First-principles data

formula  space group  theory  D(E) averaged from about 0.2 eV below to about 0.2 eV above EF [states/eV per atom]
LiAg2BiSe4  I-4  SOGGA  0.367